First-principles data

compound & symmetry & method & result \\
\hline
NaBaHg2F5 & I4/mcm & r²SCAN+rVV10 & magnetization M 0.0 μB/atom \\
AlLa$_{2}$Cl & I4$_{1}$/amd & r²SCAN+rVV10 & density ρ 4.89 g/cm^3; cohesive energy 4.53 eV per atom; density of states at the Fermi level 0.585 per eV per atom \\
cubic pyrochlore AgSbO$_{3}$ & - & r²SCAN & density ρ 6.78 g/cm^3; energy relative to competing phases -54 meV atom⁻¹; cohesive energy 3.94 eV per atom \\
Cu$_{3}$Rb$_{3}$P$_{2}$ & R$\bar{3}$m & r²SCAN+rVV10 & pressure coefficient of the mean refractive index 39.07 10⁻³ per GPa; max. stress optical coefficient (SOC) 88 per TPa; maximum acousto-optical figure of merit n⁶p²/(ρv³) for longitudinal sound waves 126.92 10⁻¹⁵ s³/kg; largest Brillouin scattering figure of merit n⁷p²/ρv 919.7 10⁻⁹ m² s/kg \\